DFT results

When AuThN [No. 129] is calculated with HSE06, the theoretical energy band gap is 0.00 eV.
When Ba₆Al₂O₈(O₂) [No. 87] is calculated with r2SCAN, the bulk modulus B0 is 71 GPa.
We ran r2SCAN+U on a neutral vacancy on the vanadium sublattice (v_V) in VP₂O₇ [No. 4] and found that its change in total supercell magnetisation on introducing a vacancy is -5 μ_B.
We ran DD-r2SCANH with spin-orbit coupling on Cd₄SiSe₆ [No. 9] and found that its offset of the lowest direct gap above the band gap computed with DD-r²SCANH is 0.00 eV.
When a SrCuBi(0001) slab [No. 194] is calculated with RPBE (remark: on (0001), with the saddle 3.11 eV below the gas), the dissociative adsorption barrier of gas-phase O₂ (RPBE) is 0.00 eV.
When CdZn₂Se₂S [No. 36] is calculated with HSE06, the theoretical energy band gap is 2.37 eV.
We ran PBEsol on CBTSe [No. 40] and found that its shear modulus is 22 GPa and its Young's modulus of elasticity is 55 GPa.
We ran r2SCAN+U on a SrV₂O₅(101) slab [No. 59] and found that its IP is 4.36 eV.
When BiCuTe₂ [No. 62] is calculated with HSE06 with spin-orbit coupling, the ΔEg (smallest vertical gap minus band gap, HSE06 with SOC) is 0.12 eV and the Eg(HSE06) − Eg(HSE06+SOC) is 0.30 eV.
When the (001) surface of Ag2ZnSnS4 [I-42m] is calculated with r2SCAN+rVV10, the IP is 5.29 eV.
We ran r2SCAN on BaEuF₅ [No. 15] (remark: the magnetic order is undecided) and found that its maximum local magnetic moment is 5.90 μ_B, its magnetic polarization J is 0.00 T and its ferromagnetic stabilization energy relative to the lowest competing magnetic order is 0.0 meV per magnetic atom.
We ran r2SCAN on Er₅Pd₂Te [No. 140] and found that its volume per atom is 24.7 Å3/atom.